[r2SCAN+U+rVV10] Bi2NiHfO6 [P21/m]: largest atom-resolved magnetic moment = 1.71 Bohr magnetons, saturation magnetization = 0.00 T, energetic preference for ferromagnetism over the lowest-lying alternative ordering = -16 meV per magnetic atom
[r2SCAN+rVV10] ZnSnO [P3m1]: ρ = 6.59 g/cm³, ΔE vs. competing phases = 71 meV per atom, energy of cohesion = 3.70 eV/atom, DOS at the Fermi level = 0.15 per eV per atom
[r2SCAN+U] NiCo3F12 [C2/c]: largest atom-resolved magnetic moment = 3.11 Bohr magnetons, saturation magnetization = 0.00 T, energetic preference for ferromagnetism over the lowest-lying alternative ordering = -63 meV per magnetic atom
[r²SCAN] CaZrO [P3m1] (remark: the magnetic order is undecided): magnetization M = 0.00 μB per atom